Calculated properties

* Sr$_2$NiO$_3$Cl, thin film exposing the (100) face, ~8 Å thick: hybrid DFT (HSE06) magnetic moment 0.14 μB/atom
* Sc2InGaN4 in R3m: DFT (r2SCAN) lattice constant a 3.174 Å, lattice constant c 30.79 Å
* MgSnP, thin film exposing the (100) face, approximately 9 Å thick, indexed in the ordered unit cell, with Cd on the outermost Mg sites: hybrid DFT (HSE06) computed band gap 0.00 eV
* Ca4AuZn in P4/mmm, (101) surface, 10.5 Å film: r2SCAN+D3(BJ)-ATM work function 2.74 eV
* orthorhombic TiIrP in #62, neutral oxygen in an interstitial position (O$_{\mathrm{i}}$), supercell of 24 atoms: DFT (r2SCAN) density of states within about 0.4 eV of the Fermi level 0.340 states/eV per atom
* rhombohedral Al$_2$B$_4$N$_5$P in #146, nanosheet, 2-layer slab: r2SCAN+D3(BJ) (remark: doubtful) electron affinity 4.22 eV
* trigonal Mo$_3$VS$_6$Se$_2$ in #156, neutral sulfur on the selenium site (S$_{\mathrm{Se}}$) (site 1 of 2), 36-atom cell, chemical potentials of the pure elements: vdW-DF2 (remark: doubtful: it includes the strain energy of another functional's geometry) formation energy -0.85 eV
* orthorhombic Al$_5$NP$_3$As in #44: hybrid DFT (HSE06) computed smallest direct gap 1.897 eV
* monoclinic Fe$_8$Al$_2$Si in #12, (001) slab, 5.3-Å-thick slab: DFT (PBEsol) mean distance to the nearest neighbour 2.328 Å, distance between the film's outermost nuclei 4.598 Å, shortest distance between two atoms 2.293 Å
* Ti2RhSi2 in P4/mbm, (100) surface, 6.1 Å film: r2SCAN+SOC density of states within about 0.2 eV of the Fermi level 0.752 states/eV per atom
* B2TeSeS2 in P-1: r2SCAN+D3(BJ) formation energy -0.22 eV/atom
* tetragonal Sc$_8$Ta in #139: hybrid DFT (HSE06) density of states within about 0.2 eV of the Fermi level 0.859 states/eV per atom
* trigonal Sc$_3$HfSn$_2$C$_2$ in #156: DFT (PBEsol) (remark: without LO-TO splitting) highest zone-center phonon 545 cm-1
* orthorhombic Zr$_2$Br$_5$Cl in #38, zirconium-site niobium (Nb$_{\mathrm{Zr}}$), 1/8 substitution: rVV10 substitution energy 2.27 eV
* AuCu3-type YbPd$_3$: LDA (VWN) density of states within about 0.4 eV of the Fermi level 4.371 states/eV per atom
* triclinic Pt$_5$Se$_6$Te$_4$ in #2, neutral missing platinum atom (v$_{\mathrm{Pt}}$) (next to 6 Te), supercell of 30 atoms: rVV10 density of states within about 0.4 eV of the Fermi level 0.394 states/eV per atom